DFT results

We ran HSE06 hybrid DFT on P-site O adjacent to a Ga monovacancy in 3C-gallium monophosphide (in its lowest form at each charge) (remark: it may have changed its form; not checked against measurements) and found that its defect level (0/-1) above Ev with -2% biaxial strain in the (001) plane, in the energetically preferred orientation is 0.356 eV.
When an interstitial Sc atom in diamond cubic elemental silicon (space group Fd-3m) (in its lowest form at each charge) is calculated with HSE06 hybrid DFT (remark: a charge isn't stable at this strain), the defect level (+3/+2) above Ev with -2% biaxial strain in the (001) plane, in the energetically preferred orientation is -0.045 eV and the defect level (+3/+2) above Ev with +2% biaxial strain in the (001) plane, in the energetically preferred orientation is -0.073 eV.